Computed values

rearranged form of bare monoclinic HfO2(001), then modified (O replaced by 2 Br: 0.9 per nm²), recoil ejection of Br from the surface, kick along the outward normal to the Br atom, which has 1 Br-Hf bond to the surface and is outermost, 1.06 nm² cell at 0 K, one trajectory after a recoil of 6.005 eV; r2SCAN molecular dynamics (remark: the fragment may still share charge with the slab where its flight was stopped); force pulling the Br back (at 138.26 fs): 0.42 eV/Å